Relaxed structures from a DFT study of the etch step (*Ge)GeBr3 → *GeBr + GeBr2(g) (GeBr2 leaving; once the site has reacted with 2 Br2) on Ge(100)-(2×1), with one Br on each dimer atom

They can include metastable forms, forms that only their symmetry keeps from distorting, and reference structures, such as a clean host or a free molecule. Many lattices were held, and may come from another functional. Learned potentials proposed many of the starting structures, and made any amorphous part.

A slab (12 Br, 56 Ge and 16 H atoms), relaxed in r2SCAN+rVV10 with the first 32 atoms held:
84
Lattice="11.3135 0 0 0 11.3135 0 0 0 27.5" pbc="T T F"
H 3.677 0.849 6.007
H 9.331 0.846 6
H 4.808 1.98 6.007
H 10.467 1.982 6
H 0.846 3.674 6
H 6.505 3.677 6.007
H 1.982 4.811 6
H 7.637 4.808 6.007
H 3.674 6.503 6
H 9.334 6.505 6.007
H 4.811 7.639 6
H 10.465 7.637 6.007
H 0.849 9.334 6.007
H 6.503 9.331 6
H 1.98 10.465 6.007
H 7.639 10.467 6
Ge 2.828 0 6.937
Ge 8.485 0 6.937
Ge 0 2.828 6.937
Ge 5.657 2.828 6.937
Ge 2.828 5.657 6.937
Ge 8.485 5.657 6.937
Ge 0 8.485 6.937
Ge 5.657 8.485 6.937
Ge 1.414 1.414 8.352
Ge 7.071 1.414 8.352
Ge 4.243 4.243 8.352
Ge 9.899 4.243 8.352
Ge 1.414 7.071 8.352
Ge 7.071 7.071 8.352
Ge 4.243 9.899 8.352
Ge 9.899 9.899 8.352
Ge 2.817 2.83 9.749
Ge 11.308 0.019 9.755
Ge 8.509 2.821 9.772
Ge 5.652 5.682 9.764
Ge 11.257 5.674 9.751
Ge 2.885 8.458 9.767
Ge 8.457 8.485 9.76
Ge 5.677 11.292 9.798
Ge 1.314 4.202 11.117
Ge 7.125 4.31 11.129
Ge 1.472 9.928 11.077
Ge 9.889 1.392 11.237
Ge 4.283 1.469 11.156
Ge 9.851 7.098 11.183
Ge 4.296 7.071 11.276
Ge 7.047 9.803 11.267
Ge 0.023 8.558 12.44
Ge 5.747 2.917 12.532
Ge 2.709 5.631 12.465
Ge 2.895 11.308 12.502
Ge 8.491 11.223 12.636
Ge 11.308 2.806 12.681
Ge 8.427 5.701 12.663
Ge 5.721 8.409 12.89
Ge 4.044 4.152 13.85
Ge 7.016 1.349 13.934
Ge 1.379 7.128 13.868
Ge 1.467 1.326 13.993
Ge 9.898 4.322 14.033
Ge 10.032 9.895 14.028
Ge 4.215 9.941 14.104
Ge 7.232 7.036 14.448
Ge 3.306 2.295 15.24
Ge 2.297 8.948 15.225
Ge 5.118 0.569 15.306
Ge 8.382 2.833 15.255
Ge 10.963 6.154 15.258
Ge 0.627 10.791 15.317
Br 4.098 5.969 15.414
Ge 9.311 8.028 15.399
Br 6.443 3.654 16.325
Br 9.517 1.776 16.936
Ge 6.559 6.445 16.911
Br 6.241 8.765 17.115
Br 0.58 5.424 17.23
Br 3.04 3.023 17.399
Br 2.7 8.365 17.419
Br 0.945 0.115 17.536
Br 9.712 9.04 17.455
Br 5.599 0.477 17.571
Br 8.605 5.813 17.878
Br 5.184 5.801 18.711

A slab (12 Br, 56 Ge and 16 H atoms), relaxed in r2SCAN+rVV10 with the first 32 atoms held:
84
Lattice="11.3135 0 0 0 11.3135 0 0 0 27.5" pbc="T T F"
H 3.677 0.849 6.007
H 9.331 0.846 6
H 4.808 1.98 6.007
H 10.467 1.982 6
H 0.846 3.674 6
H 6.505 3.677 6.007
H 1.982 4.811 6
H 7.637 4.808 6.007
H 3.674 6.503 6
H 9.334 6.505 6.007
H 4.811 7.639 6
H 10.465 7.637 6.007
H 0.849 9.334 6.007
H 6.503 9.331 6
H 1.98 10.465 6.007
H 7.639 10.467 6
Ge 2.828 0 6.937
Ge 8.485 0 6.937
Ge 0 2.828 6.937
Ge 5.657 2.828 6.937
Ge 2.828 5.657 6.937
Ge 8.485 5.657 6.937
Ge 0 8.485 6.937
Ge 5.657 8.485 6.937
Ge 1.414 1.414 8.352
Ge 7.071 1.414 8.352
Ge 4.243 4.243 8.352
Ge 9.899 4.243 8.352
Ge 1.414 7.071 8.352
Ge 7.071 7.071 8.352
Ge 4.243 9.899 8.352
Ge 9.899 9.899 8.352
Ge 0 5.643 9.743
Ge 5.673 0.007 9.796
Ge 11.297 0.012 9.759
Ge 2.828 2.83 9.753
Ge 8.501 2.813 9.777
Ge 5.633 5.68 9.761
Ge 2.855 8.453 9.763
Ge 8.469 8.504 9.758
Ge 7.106 4.301 11.121
Ge 9.908 7.079 11.106
Ge 1.438 9.911 11.097
Ge 9.892 1.388 11.247
Ge 4.272 1.487 11.186
Ge 1.372 4.192 11.169
Ge 7.061 9.87 11.244
Ge 4.255 7.072 11.257
Ge 8.491 5.725 12.544
Ge 0.01 8.501 12.483
Ge 2.857 11.304 12.497
Ge 5.709 2.964 12.593
Ge 2.751 5.606 12.584
Ge 0.029 2.761 12.686
Ge 5.764 8.39 12.731
Ge 8.477 11.282 12.704
Ge 9.88 4.268 13.94
Ge 6.981 1.442 14.017
Ge 4.033 4.121 14.046
Ge 1.358 7.07 13.963
Ge 4.242 9.89 13.96
Ge 1.414 1.221 14.064
Ge 9.926 9.799 14.09
Ge 6.815 6.641 14.198
Ge 8.882 7.724 14.879
Ge 10.801 6.119 15.219
Ge 2.402 8.88 15.204
Ge 5.124 0.45 15.278
Ge 3.272 2.158 15.319
Ge 8.385 2.936 15.324
Ge 0.594 10.599 15.347
Br 4.192 5.685 15.818
Br 9.745 1.633 16.657
Br 7.219 4.208 16.872
Br 11.287 5.629 17.426
Br 3.014 8.393 17.391
Br 5.789 11.283 17.449
Br 2.802 2.714 17.507
Br 8.887 8.829 17.471
Br 0.585 10.878 17.67
Br 5.924 7.007 18.857
Ge 7.855 8.042 19.424
Br 9.256 6.636 20.52
Br 7.467 9.909 20.666

A slab (12 Br, 56 Ge and 16 H atoms), relaxed in r2SCAN+rVV10 with the first 32 atoms held:
84
Lattice="11.3135 0 0 0 11.3135 0 0 0 27.5" pbc="T T F"
H 3.677 0.849 6.007
H 9.331 0.846 6
H 4.808 1.98 6.007
H 10.467 1.982 6
H 0.846 3.674 6
H 6.505 3.677 6.007
H 1.982 4.811 6
H 7.637 4.808 6.007
H 3.674 6.503 6
H 9.334 6.505 6.007
H 4.811 7.639 6
H 10.465 7.637 6.007
H 0.849 9.334 6.007
H 6.503 9.331 6
H 1.98 10.465 6.007
H 7.639 10.467 6
Ge 2.828 0 6.937
Ge 8.485 0 6.937
Ge 0 2.828 6.937
Ge 5.657 2.828 6.937
Ge 2.828 5.657 6.937
Ge 8.485 5.657 6.937
Ge 0 8.485 6.937
Ge 5.657 8.485 6.937
Ge 1.414 1.414 8.352
Ge 7.071 1.414 8.352
Ge 4.243 4.243 8.352
Ge 9.899 4.243 8.352
Ge 1.414 7.071 8.352
Ge 7.071 7.071 8.352
Ge 4.243 9.899 8.352
Ge 9.899 9.899 8.352
Ge 2.823 2.829 9.745
Ge 5.647 5.676 9.748
Ge 11.305 0.003 9.769
Ge 8.526 2.794 9.769
Ge 11.273 5.663 9.771
Ge 2.85 8.476 9.768
Ge 8.475 8.495 9.773
Ge 5.68 11.303 9.762
Ge 4.242 1.404 11.123
Ge 7.11 4.272 11.081
Ge 1.426 9.901 11.136
Ge 1.366 4.208 11.154
Ge 4.287 7.095 11.23
Ge 9.828 7.057 11.203
Ge 7.112 9.931 11.236
Ge 9.907 1.376 11.27
Ge 5.731 2.834 12.43
Ge 2.766 5.651 12.52
Ge 11.302 8.492 12.513
Ge 2.855 11.303 12.54
Ge 8.335 5.677 12.64
Ge 0.026 2.793 12.681
Ge 5.687 8.566 12.687
Ge 8.505 11.297 12.785
Ge 4.146 4.1 13.763
Ge 9.867 4.282 13.942
Ge 1.402 7.081 13.943
Ge 6.989 1.504 14.044
Ge 1.47 1.331 14.075
Ge 4.25 9.97 14.108
Ge 10.03 9.835 14.158
Ge 7.14 7.322 14.269
Br 5.157 5.757 15.175
Ge 10.938 6.031 15.243
Ge 5.119 0.607 15.336
Ge 3.341 2.357 15.276
Ge 2.403 8.862 15.254
Ge 8.429 2.954 15.391
Ge 9.267 7.868 15.442
Ge 0.704 10.698 15.379
Br 6.111 8.604 16.248
Br 9.62 1.39 16.609
Br 7.572 4.291 17.068
Br 0.105 5.212 17.335
Br 3.11 3.236 17.386
Br 2.772 8.021 17.37
Br 5.676 0.46 17.57
Br 9.325 8.383 17.723
Br 0.909 11.126 17.66
Br 5.975 6.275 19.464
Ge 6.781 8.507 19.546
Br 8.322 8.354 21.331

A slab (12 Br, 56 Ge and 16 H atoms), relaxed in r2SCAN+rVV10 with the first 32 atoms held:
84
Lattice="11.3135 0 0 0 11.3135 0 0 0 27.5" pbc="T T F"
H 3.677 0.849 6.007
H 9.331 0.846 6
H 4.808 1.98 6.007
H 10.467 1.982 6
H 0.846 3.674 6
H 6.505 3.677 6.007
H 1.982 4.811 6
H 7.637 4.808 6.007
H 3.674 6.503 6
H 9.334 6.505 6.007
H 4.811 7.639 6
H 10.465 7.637 6.007
H 0.849 9.334 6.007
H 6.503 9.331 6
H 1.98 10.465 6.007
H 7.639 10.467 6
Ge 2.828 0 6.937
Ge 8.485 0 6.937
Ge 0 2.828 6.937
Ge 5.657 2.828 6.937
Ge 2.828 5.657 6.937
Ge 8.485 5.657 6.937
Ge 0 8.485 6.937
Ge 5.657 8.485 6.937
Ge 1.414 1.414 8.352
Ge 7.071 1.414 8.352
Ge 4.243 4.243 8.352
Ge 9.899 4.243 8.352
Ge 1.414 7.071 8.352
Ge 7.071 7.071 8.352
Ge 4.243 9.899 8.352
Ge 9.899 9.899 8.352
Ge 11.297 0.015 9.771
Ge 2.817 2.838 9.758
Ge 8.524 2.792 9.768
Ge 11.311 5.64 9.764
Ge 5.635 5.68 9.755
Ge 2.841 8.476 9.768
Ge 8.474 8.498 9.759
Ge 5.675 11.312 9.764
Ge 4.241 1.425 11.136
Ge 7.078 4.241 11.075
Ge 9.881 7.07 11.141
Ge 1.411 9.903 11.131
Ge 1.38 4.198 11.212
Ge 4.244 7.074 11.239
Ge 7.118 9.935 11.217
Ge 9.913 1.4 11.283
Ge 2.817 0.02 12.52
Ge 5.706 2.848 12.493
Ge 8.454 5.617 12.514
Ge 11.301 8.485 12.515
Ge 2.766 5.638 12.616
Ge 5.675 8.554 12.626
Ge 0.021 2.801 12.75
Ge 8.516 11.293 12.757
Ge 4.187 4.131 13.91
Ge 6.996 1.457 14.037
Ge 9.853 4.307 14.035
Ge 1.351 7.084 13.994
Ge 7.177 7.145 13.952
Ge 4.225 9.972 13.996
Ge 1.483 1.323 14.141
Ge 10.006 9.828 14.132
Ge 2.45 8.859 15.227
Ge 5.15 0.502 15.329
Br 5.428 5.917 15.276
Ge 10.821 6.142 15.332
Ge 3.392 2.307 15.359
Ge 8.388 2.918 15.411
Ge 9.045 7.93 15.373
Ge 0.692 10.635 15.397
Br 9.803 1.454 16.512
Br 7.448 3.967 17.232
Br 3.062 8.061 17.295
Br 3.064 3.095 17.483
Br 0 5.521 17.484
Br 8.429 8.432 17.519
Br 5.683 11.183 17.466
Br 0.654 10.782 17.715
Ge 5.722 6.644 19.132
Br 3.678 5.722 19.976
Br 5.785 8.802 20.153
Br 7.396 5.47 20.351

A slab (10 Br, 55 Ge and 16 H atoms), relaxed in r2SCAN+rVV10 with the first 32 atoms held:
81
Lattice="11.3135 0 0 0 11.3135 0 0 0 27.5" pbc="T T F"
H 3.677 0.848 6.007
H 9.331 0.846 6
H 4.808 1.98 6.007
H 10.467 1.982 6
H 0.846 3.674 6
H 6.505 3.677 6.007
H 1.982 4.811 6
H 7.637 4.808 6.007
H 3.674 6.503 6
H 9.334 6.505 6.007
H 4.811 7.639 6
H 10.465 7.637 6.007
H 0.848 9.334 6.007
H 6.503 9.331 6
H 1.98 10.465 6.007
H 7.639 10.467 6
Ge 2.828 0 6.937
Ge 8.485 0 6.937
Ge 0 2.828 6.937
Ge 5.657 2.828 6.937
Ge 2.828 5.657 6.937
Ge 8.485 5.657 6.937
Ge 0 8.485 6.937
Ge 5.657 8.485 6.937
Ge 1.414 1.414 8.352
Ge 7.071 1.414 8.352
Ge 4.243 4.243 8.352
Ge 9.899 4.243 8.352
Ge 1.414 7.071 8.352
Ge 7.071 7.071 8.352
Ge 4.243 9.899 8.352
Ge 9.899 9.899 8.352
Ge 2.818 2.831 9.746
Ge 11.306 0.005 9.77
Ge 8.523 2.8 9.77
Ge 5.651 5.674 9.753
Ge 11.267 5.665 9.77
Ge 2.858 8.471 9.767
Ge 8.474 8.496 9.774
Ge 5.68 11.301 9.76
Ge 4.243 1.404 11.117
Ge 7.115 4.278 11.096
Ge 1.434 9.9 11.129
Ge 1.356 4.21 11.152
Ge 4.292 7.092 11.238
Ge 9.823 7.059 11.207
Ge 7.11 9.931 11.24
Ge 9.905 1.384 11.267
Ge 5.729 2.829 12.43
Ge 2.761 5.644 12.516
Ge 11.312 8.493 12.501
Ge 2.858 11.303 12.535
Ge 0.017 2.801 12.686
Ge 8.321 5.701 12.662
Ge 5.693 8.564 12.701
Ge 8.506 11.304 12.781
Ge 4.131 4.08 13.756
Ge 1.401 7.077 13.94
Ge 9.859 4.3 13.952
Ge 1.468 1.328 14.064
Ge 6.983 1.5 14.05
Ge 10.045 9.848 14.132
Ge 4.247 9.968 14.105
Ge 7.141 7.37 14.325
Br 5.115 5.737 15.159
Ge 2.395 8.866 15.244
Ge 5.118 0.592 15.348
Ge 3.333 2.338 15.27
Ge 10.929 6.052 15.252
Ge 8.416 2.967 15.393
Ge 9.293 7.913 15.443
Ge 0.702 10.705 15.368
Br 6.086 8.505 16.312
Br 9.629 1.424 16.611
Br 7.539 4.29 17.081
Br 3.066 3.22 17.375
Br 0.068 5.258 17.364
Br 2.729 8.039 17.372
Br 5.673 0.403 17.579
Br 0.923 11.156 17.646
Br 9.355 8.51 17.671

A slab (10 Br, 55 Ge and 16 H atoms), relaxed in r2SCAN+rVV10 with the first 32 atoms held:
81
Lattice="11.3135 0 0 0 11.3135 0 0 0 27.5" pbc="T T F"
H 3.677 0.849 6.007
H 9.331 0.846 6
H 4.808 1.98 6.007
H 10.467 1.982 6
H 0.846 3.674 6
H 6.505 3.677 6.007
H 1.982 4.811 6
H 7.637 4.808 6.007
H 3.674 6.503 6
H 9.334 6.505 6.007
H 4.811 7.639 6
H 10.465 7.637 6.007
H 0.849 9.334 6.007
H 6.503 9.331 6
H 1.98 10.465 6.007
H 7.639 10.467 6
Ge 2.828 0 6.937
Ge 8.485 0 6.937
Ge 0 2.828 6.937
Ge 5.657 2.828 6.937
Ge 2.828 5.657 6.937
Ge 8.485 5.657 6.937
Ge 0 8.485 6.937
Ge 5.657 8.485 6.937
Ge 1.414 1.414 8.352
Ge 7.071 1.414 8.352
Ge 4.243 4.243 8.352
Ge 9.899 4.243 8.352
Ge 1.414 7.071 8.352
Ge 7.071 7.071 8.352
Ge 4.243 9.899 8.352
Ge 9.899 9.899 8.352
Ge 2.817 2.833 9.745
Ge 11.301 0.009 9.768
Ge 8.518 2.804 9.771
Ge 5.648 5.675 9.753
Ge 11.267 5.667 9.769
Ge 2.856 8.472 9.767
Ge 8.475 8.496 9.775
Ge 5.68 11.301 9.758
Ge 4.243 1.403 11.113
Ge 1.355 4.211 11.149
Ge 7.109 4.278 11.1
Ge 1.429 9.9 11.124
Ge 4.291 7.093 11.239
Ge 9.82 7.055 11.209
Ge 7.111 9.932 11.239
Ge 9.902 1.39 11.266
Ge 5.724 2.827 12.431
Ge 2.76 5.642 12.517
Ge -0.001 8.489 12.498
Ge 2.86 11.298 12.53
Ge 0.021 2.801 12.685
Ge 8.324 5.693 12.67
Ge 5.699 8.561 12.701
Ge 8.509 11.306 12.778
Ge 4.124 4.073 13.757
Ge 1.402 7.076 13.941
Ge 6.983 1.501 14.049
Ge 9.869 4.297 13.96
Ge 1.471 1.324 14.058
Ge 10.05 9.849 14.126
Ge 4.252 9.965 14.101
Ge 7.143 7.362 14.327
Br 5.128 5.712 15.163
Ge 2.399 8.866 15.24
Ge 5.121 0.587 15.347
Ge 3.334 2.331 15.272
Ge 10.931 6.058 15.26
Ge 8.423 2.962 15.394
Ge 9.292 7.918 15.438
Ge 0.707 10.705 15.363
Br 6.079 8.491 16.309
Br 9.617 1.401 16.609
Br 7.574 4.3 17.086
Br 3.058 3.213 17.376
Br 0.081 5.275 17.374
Br 2.729 8.045 17.371
Br 5.669 0.393 17.579
Br 0.933 11.164 17.639
Br 9.342 8.529 17.662
